Simulation summary

When monoclinic LaMnN$_3$ in #12 is calculated with r2SCAN meta-GGA, the largest atomic magnetic moment is 2.65 Bohr magnetons, the magnetisation μ$_{0M}$ is 0.00 T and the energy by which FM order is favored over the best competing order is -348 meV per magnetic atom. When the (103) surface of LaMg6Sn2 in P4/mmm is calculated with r2SCAN meta-GGA, the surface energy σ is 0.7 J m⁻². When the (001) facet of tetragonal Cu$_2$Ag$_3$ in #129 is calculated with r2SCAN meta-GGA, the vacuum work function is 4.2 eV. We ran r2SCAN meta-GGA on η-carbide-type Mo$_3$Fe$_3$N and found that its largest atomic magnetic moment is 2.81 Bohr magnetons, its magnetisation μ$_{0M}$ is 1.13 T, its magnitude of the spin polarization at the Fermi level is 1 % and its energy by which FM order is favored over the best competing order is 119 meV per magnetic atom. We ran r2SCAN meta-GGA on tetragonal Ag$_2$MgGeSe$_4$ in #82 and found that its lattice thermal conductivity along the a axis at 300 K from the Boltzmann transport equation with r2SCAN is 0.53 W/(m K), its component of the lattice thermal conductivity tensor along b at 300 K (DFT-r2SCAN, BTE) is 0.53 W/(m K), its c-axis κ$_{lat}$ at 300 K from first-principles Boltzmann transport (r²SCAN) is 0.45 W/(m K), its phonon mean free path at which the normalized cumulative κ$_L$ reaches 0.5 (BTE with r2SCAN, T = 300 K) is 5.4 nm, its average LTC at 300 K excluding isotope scattering, from r2SCAN Boltzmann transport calculations is 0.51 W/(m K) and its Γ$_{4ph}$/Γ$_{total}$ of heat-carrying phonons at 300 K (r2SCAN, BTE) is 34.4 %. We ran HSE06 hybrid DFT on Mg3ZnS4 in Pmn21 and found that its magnetization M is 0.0 μB/atom. We ran HSE06 with independent particles on hexagonal Rb$_2$MnF$_6$ and found that its V$_d$ (HSE06 bands) is 45.3 and its HSE06 high-frequency dielectric constant in the independent-particle approximation is 2.26. We ran r²SCAN+U on monoclinic CuMg$_2$V$_2$O$_8$ in #14 and found that its maximum zone-center phonon frequency without the nonanalytic correction is 933 cm^-1, its strength of the most intense infrared absorption line normalised to the summed strength of all lines is 20 %, its integrated intensity of the strongest infrared band is 2047 km/mol per formula unit and its total IR intensity per unit volume is 72.76 km/mol per Å³. When tetragonal SrCo$_2$Ge$_2$ in #139 is calculated with DFT-LDA, the D$_{calc}$ is 7.12 g/cm3, the decomposition energy ΔE$_d$ (compound minus competing phases) is -66 meV per atom and the density of states at the Fermi level is 0.38 per eV per atom. When HgBeTe2 in I-42d is calculated with r²SCAN+rVV10, the E$_{form}$ is -0.3 eV atom⁻¹. We ran r²SCAN+rVV10 on rhombohedral CaMo$_6$Te$_8$ in #148 and found that its mean atomic volume is 25 Å³/atom. We ran HSE06 hybrid DFT on triclinic Li$_6$Fe$_2$O$_7$ in #2 and found that its highest Γ-point phonon frequency without LO–TO splitting (HSE06) is 728 cm^-1, its absolute Raman efficiency of the dominant line above 50 cm⁻¹ at the HSE06 level is 502.0 10⁻⁹ per cm and steradian, its total Raman scattering efficiency above 50 cm⁻¹ (HSE06, LO modes excluded) is 2321.3 10⁻⁹ per cm and steradian and its HSE06 area fraction of the strongest peak in the Raman spectrum is 22 %. When monoclinic CsRb$_2$LuTe$_3$ in #12 is calculated with HSEsol, the ε$_∞$ is 3.60, the min. optical phonon freq. (Γ point) is 23 cm^-1 and the highest Γ-point phonon frequency including LO–TO splitting is 186 cm^-1. When zircon ScVO$_4$ is calculated with AMSET without the carriers' screening of phonons (r²SCAN's bands fitted to HSE06's, with spin-orbit coupling), the μ$_e$ (AMSET, 900 K) is 3 cm2/V·s, the (S²σ)_max (n-type, T = 900 K, AMSET) is 2.9 μW/(cm K²), the Seebeck coefficient calculated with AMSET at 900 K and an electron concentration of 10¹⁹ cm⁻³ is -424 μV K⁻¹, the peak n-type ZT at 900 K with an assumed lattice thermal conductivity is 0.21, the second-best-axis μ$_n$ at 900 K computed with AMSET is 2 cm2/V·s and the intrinsic electron–polar-phonon scattering rate at 900 K is 561.3 per ps. We ran HSE06 hybrid DFT on wurtzite AlN in P63mc and found that its lattice thermal conductivity along the most conductive direction at 300 K from the Boltzmann transport equation with HSE06 is 351.14 W/(m K). We ran r2SCAN meta-GGA on Gd2Ni2O5 in C2/c and found that its E$_{form}$ is -2.5 eV atom⁻¹. We ran phonons alone in r²SCAN, at 300 K on tetragonal Ti$_6$C$_2$O in #136 and found that its r2SCAN electron mean free path at 300 K, including any spin-orbit correction is 4.2 nm and its phonon contribution to the electrical resistivity at 300 K is 39.48 μΩ cm. We ran r2SCAN meta-GGA on monoclinic Rb$_2$Ce$_3$O$_6$ in #12 and found that its G is 30 GPa and its Young's modulus E is 76 GPa. We ran r2SCAN meta-GGA on cubic Nd$_6$TbTe$_8$ in #225 and found that its mean atomic volume is 34 Å³/atom. As measured, Ag2CdGeS4 (Pmn21) has a density of 4.8334 g/cm³ (orthorhombic, Pmn2_1, X-ray density). When wurtz-stannite Ag$_2$CdGeS$_4$ is calculated with r²SCAN+rVV10, the D$_{calc}$ is 4.86 g/cm3, the decomposition energy ΔE$_d$ (compound minus competing phases) is -9 meV per atom and the cohesive energy (E$_{coh}$) is 3.43 eV atom⁻¹. We ran HSE06 hybrid DFT on tetragonal Cd$_2$GeSiP$_4$ in #82 and found that its mean atomic volume is 22 Å³/atom. We ran r2SCAN meta-GGA on double perovskite La$_2$MnTiO$_6$ and found that its D$_{calc}$ is 6.24 g/cm3, its decomposition energy ΔE$_d$ (compound minus competing phases) is -17 meV per atom and its cohesive energy (E$_{coh}$) is 6.62 eV atom⁻¹. We ran HSE06 hybrid DFT on monoclinic LiHo$_3$Ge$_2$O$_8$F$_2$ in #15 and found that its E$_{form}$ is -3.0 eV atom⁻¹. When rhombohedral SnGeO$_3$ in #148 is calculated with G0W0 from r²SCAN, the theoretical smallest vertical QP gap minus fundamental QP gap (G₀W₀ without e–h interaction) is 1.05 eV. We ran r2SCAN meta-GGA on tetragonal Be$_2$SnGeAs$_4$ in #82 and found that its D$_{calc}$ is 5.03 g/cm3, its decomposition energy ΔE$_d$ (compound minus competing phases) is 11 meV per atom and its cohesive energy (E$_{coh}$) is 3.51 eV atom⁻¹. We ran r²SCAN+U on monoclinic MgNiP$_2$O$_7$ in #5 and found that its d$_{33}$,max is 2.5 pC/N, its piezoelectric coefficient e$_{33}$ along the direction of its maximum is 0.22 C/m², its max. clamped-film piezoelectric constant e31,f is 0.53 C/m², its hydrostatic piezoelectric charge coefficient is 0.4 pC/N, its minimum principal piezoelectric strain coefficient for a field along the polar axis is -0.9 pC/N and its maximum shear-mode piezoelectric charge coefficient is 6.8 pC/N. We ran r²SCAN+rVV10 on monoclinic Ho$_3$GaTe$_2$ in #12 and found that its G is 38 GPa and its Young's modulus E is 94 GPa. When tetragonal CdBeSe$_2$ in #122 is calculated with r²SCAN+rVV10, the G is 29 GPa and the Young's modulus E is 77 GPa. We ran r²SCAN, for one domain at 0 K on orthorhombic La$_3$GaO$_6$ in #36 and found that its unsigned longitudinal piezoelectric modulus d in the c direction is 0.9 pC/N. As measured, AlP (F-43m) has a thermal conductivity of 90 W/(m K) (zincblende, 298 K). We ran Boltzmann equation in PET-MAD, on a structure that the potential relaxed and DFT didn't on cubic AlP in #216 (temperature: 300) and found that its directionally averaged lattice contribution to the thermal conductivity at 300 K (MLFF + BTE) is 111.84 W/(m K), its phonon thermal conductivity in the direction of highest conductivity at 300 K from Boltzmann transport calculations with an ML potential is 111.84 W/(m K), its smallest principal value of the MLIP-based BTE lattice thermal conductivity tensor at 300 K is 111.84 W/(m K), its highest-to-lowest directional ratio of lattice thermal conductivity κ$_l$ at 300 K obtained by solving the BTE with a machine learning potential (MLP) is 1.00, its average isotopically pure lattice thermal conductivity at 300 K (BTE, machine-learning potential) is 111.84 W/(m K) and its mode-averaged relative phonon linewidth ⟨Γ/ω⟩ (MLFF + BTE, 300 K) is 0.29 %. We ran r2SCAN meta-GGA on the (10$\bar{1}$0) facet of rhombohedral Ti$_3$Ru$_4$Si in #166 and found that its surface energy σ is 3.0 J m⁻². We ran r2SCAN meta-GGA on Zr2CuGe4 in Cmcm and found that its bulk modulus K is 122 GPa.